Simulation summary

scandium aluminate (R3c) was studied in r²SCAN, where its calculated band gap equals 5.42 eV.